First-principles data

Formula	System	Method	Remark	Result
gas-phase reaction ZrI3 → ZrI2 + I	-	a collision-limit estimate on r2SCAN-D4//PBE0-D3(BJ)	not checked against measurements; a ground state's spin is unsure	log10 of an upper bound on the high-pressure rate constant in s⁻¹ (200 °C) -22.7; log10 of an upper bound on the high-pressure rate constant in s⁻¹ (300 °C) -15.8; log10 of an upper bound on the high-pressure rate constant in s⁻¹ (400 °C) -10.9
gas-phase reaction ReCp(CO)2(OH2) → ReCp(CO)(OH2) + CO	-	a collision-limit estimate on CCSD(T)//PBE0-D3(BJ)	not checked against measurements	log10 of an upper bound on the high-pressure rate constant in s⁻¹ (200 °C) -8.3; log10 of an upper bound on the high-pressure rate constant in s⁻¹ (300 °C) -3.6; log10 of an upper bound on the high-pressure rate constant in s⁻¹ (400 °C) -0.3
the gas-phase reaction Cu(nacnac)2 → Cu(nacnac) + nacnac	nacnac: N,N'-dimethyl-2,4-pentanediiminato	a collision-limit estimate on ωB97M(2)//PBE0-D3(BJ)	not checked against measurements	log10 of an upper bound on the high-pressure rate constant in s⁻¹ (200 °C) -4.2; log10 of an upper bound on the high-pressure rate constant in s⁻¹ (300 °C) 0.3; log10 of an upper bound on the high-pressure rate constant in s⁻¹ (400 °C) 3.4
the gas-phase reaction Ag(OH) → Ag + OH	-	a collision-limit estimate on ωB97M(2)//PBE0-D3(BJ)	not checked against measurements	log10 of an upper bound on the high-pressure rate constant in s⁻¹ (200 °C) -10.9; log10 of an upper bound on the high-pressure rate constant in s⁻¹ (300 °C) -6.4; log10 of an upper bound on the high-pressure rate constant in s⁻¹ (400 °C) -3.1
gas-phase reaction Hf(OMe)4(py) → Hf(OMe)4 + pyridine	py: pyridine	a collision-limit estimate on PBE0-D3(BJ)	not checked against measurements	log10 of an upper bound on the high-pressure rate constant in s⁻¹ (200 °C) 11.6; log10 of an upper bound on the high-pressure rate constant in s⁻¹ (300 °C) 12.7
the gas-phase reaction Zr(OMe)4(PMe3) → Zr(OMe)4 + PMe3	-	a collision-limit estimate on ωB97M-V//PBE0-D3(BJ)	not checked against measurements; at the collision or kT/h limit	log10 of an upper bound on the high-pressure rate constant in s⁻¹ (300 °C) 13.1
gas-phase reaction SnH3(NiPr2) → SnH3 + NiPr2	-	a collision-limit estimate on r2SCAN-D4//PBE0-D3(BJ)	not checked against measurements	log10 of an upper bound on the high-pressure rate constant in s⁻¹ (200 °C) -4.8; log10 of an upper bound on the high-pressure rate constant in s⁻¹ (300 °C) -0.7; log10 of an upper bound on the high-pressure rate constant in s⁻¹ (400 °C) 2.2
gas-phase reaction W(NtBu)2(NEt2)2 → W(NtBu)2(NEt2) + NEt2	-	a collision-limit estimate on ωB97M-V//PBE0-D3(BJ)	not checked against measurements	log10 of an upper bound on the high-pressure rate constant in s⁻¹ (200 °C) -17.5; log10 of an upper bound on the high-pressure rate constant in s⁻¹ (300 °C) -10.8; log10 of an upper bound on the high-pressure rate constant in s⁻¹ (400 °C) -6.1
gas-phase reaction GaH3(CO) → GaH3 + CO	-	a collision-limit estimate on ωB97M(2)//PBE0-D3(BJ)	not checked against measurements; at the collision or kT/h limit	log10 of an upper bound on the high-pressure rate constant in s⁻¹ (300 °C) 13.1; log10 of an upper bound on the high-pressure rate constant in s⁻¹ (400 °C) 13.1
gas-phase reaction W(CO)5(NH3) → W(CO)5 + NH3	-	a collision-limit estimate on ωB97M(2)//PBE0-D3(BJ)	not checked against measurements	log10 of an upper bound on the high-pressure rate constant in s⁻¹ (200 °C) 1.8; log10 of an upper bound on the high-pressure rate constant in s⁻¹ (300 °C) 4.6; log10 of an upper bound on the high-pressure rate constant in s⁻¹ (400 °C) 6.5
gas-phase reaction Si(NEtMe)(OMe)3 → Si(OMe)3 + NEtMe	-	a collision-limit estimate on ωB97M-V//PBE0-D3(BJ)	not checked against measurements	log10 of an upper bound on the high-pressure rate constant in s⁻¹ (200 °C) -27.4; log10 of an upper bound on the high-pressure rate constant in s⁻¹ (300 °C) -19.1; log10 of an upper bound on the high-pressure rate constant in s⁻¹ (400 °C) -13.2
gas-phase reaction NbF4 → NbF3 + F	-	a collision-limit estimate on PBE0-D3(BJ)	not checked against measurements; a ground state's spin is unsure	log10 of an upper bound on the high-pressure rate constant in s⁻¹ (200 °C) -42.5; log10 of an upper bound on the high-pressure rate constant in s⁻¹ (300 °C) -32.1; log10 of an upper bound on the high-pressure rate constant in s⁻¹ (400 °C) -24.8
gas-phase reaction [Ag(OtBu)]2 → 2 Ag(OtBu)	-	a collision-limit estimate on CCSD(T)//PBE0-D3(BJ)	not checked against measurements	log10 of an upper bound on the high-pressure rate constant in s⁻¹ (200 °C) -1.6; log10 of an upper bound on the high-pressure rate constant in s⁻¹ (300 °C) 2.1; log10 of an upper bound on the high-pressure rate constant in s⁻¹ (400 °C) 4.7
gas-phase reaction SrCp2 → SrCp + Cp	-	a collision-limit estimate on ωB97M-V//PBE0-D3(BJ)	not checked against measurements	log10 of an upper bound on the high-pressure rate constant in s⁻¹ (200 °C) -23.4; log10 of an upper bound on the high-pressure rate constant in s⁻¹ (300 °C) -16.0; log10 of an upper bound on the high-pressure rate constant in s⁻¹ (400 °C) -10.8
gas-phase reaction TaF4Cl → TaF3Cl + F	-	a collision-limit estimate on PBE0-D3(BJ)	not checked against measurements	log10 of an upper bound on the high-pressure rate constant in s⁻¹ (200 °C) -43.3; log10 of an upper bound on the high-pressure rate constant in s⁻¹ (300 °C) -32.6; log10 of an upper bound on the high-pressure rate constant in s⁻¹ (400 °C) -25.1
the gas-phase reaction InMe2(SH) → InMe2 + SH	-	a collision-limit estimate on r2SCAN-D4//PBE0-D3(BJ)	not checked against measurements	log10 of an upper bound on the high-pressure rate constant in s⁻¹ (200 °C) -18.4; log10 of an upper bound on the high-pressure rate constant in s⁻¹ (300 °C) -12.1; log10 of an upper bound on the high-pressure rate constant in s⁻¹ (400 °C) -7.7
the gas-phase reaction Zr(CF3)(OMe)3 → Zr(OMe)3 + CF3	-	a collision-limit estimate on PBE0-D3(BJ)	not checked against measurements	log10 of an upper bound on the high-pressure rate constant in s⁻¹ (200 °C) -12.8; log10 of an upper bound on the high-pressure rate constant in s⁻¹ (300 °C) -7.1; log10 of an upper bound on the high-pressure rate constant in s⁻¹ (400 °C) -3.1
gas-phase reaction ZrCl3(iPr-amd) → ZrCl3 + iPr-amd	iPr-amd: N,N'-diisopropylacetamidinato	a collision-limit estimate on PBE0-D3(BJ)	not checked against measurements	log10 of an upper bound on the high-pressure rate constant in s⁻¹ (200 °C) -29.9; log10 of an upper bound on the high-pressure rate constant in s⁻¹ (300 °C) -21.2; log10 of an upper bound on the high-pressure rate constant in s⁻¹ (400 °C) -15.1
the gas-phase reaction BF2Cl → BFCl + F	-	a collision-limit estimate on ωB97M-V//PBE0-D3(BJ)	not checked against measurements	log10 of an upper bound on the high-pressure rate constant in s⁻¹ (200 °C) -60.3; log10 of an upper bound on the high-pressure rate constant in s⁻¹ (300 °C) -46.7; log10 of an upper bound on the high-pressure rate constant in s⁻¹ (400 °C) -37.1
the gas-phase reaction HfCl(NMe2)3 → HfCl(NMe2)2 + NMe2	-	a collision-limit estimate on PBE0-D3(BJ)	not checked against measurements	log10 of an upper bound on the high-pressure rate constant in s⁻¹ (200 °C) -22.2; log10 of an upper bound on the high-pressure rate constant in s⁻¹ (300 °C) -14.8; log10 of an upper bound on the high-pressure rate constant in s⁻¹ (400 °C) -9.6
gas-phase reaction [GaF]2 → 2 GaF	-	a collision-limit estimate on CCSD(T)//PBE0-D3(BJ)	not checked against measurements	log10 of an upper bound on the high-pressure rate constant in s⁻¹ (200 °C) 7.0; log10 of an upper bound on the high-pressure rate constant in s⁻¹ (300 °C) 8.6; log10 of an upper bound on the high-pressure rate constant in s⁻¹ (400 °C) 9.7
the gas-phase reaction MoOBr4 → MoOBr3 + Br	-	a collision-limit estimate on PBE0-D3(BJ)	not checked against measurements	log10 of an upper bound on the high-pressure rate constant in s⁻¹ (200 °C) 3.0; log10 of an upper bound on the high-pressure rate constant in s⁻¹ (300 °C) 5.5; log10 of an upper bound on the high-pressure rate constant in s⁻¹ (400 °C) 7.3
the gas-phase reaction CoCl2(thf) → CoCl2 + THF	thf: tetrahydrofuran	a collision-limit estimate on r2SCAN-D4//PBE0-D3(BJ)	not checked against measurements	log10 of an upper bound on the high-pressure rate constant in s⁻¹ (200 °C) 7.5; log10 of an upper bound on the high-pressure rate constant in s⁻¹ (300 °C) 9.2; log10 of an upper bound on the high-pressure rate constant in s⁻¹ (400 °C) 10.4
the gas-phase reaction NiMe2(cod) → NiMe2 + cod	cod: 1,5-cyclooctadiene	a collision-limit estimate on CCSD(T)//PBE0-D3(BJ)	not checked against measurements; a ground state's spin is unsure; a large T1 diagnostic	log10 of an upper bound on the high-pressure rate constant in s⁻¹ (200 °C) -4.2; log10 of an upper bound on the high-pressure rate constant in s⁻¹ (300 °C) 0.2; log10 of an upper bound on the high-pressure rate constant in s⁻¹ (400 °C) 3.2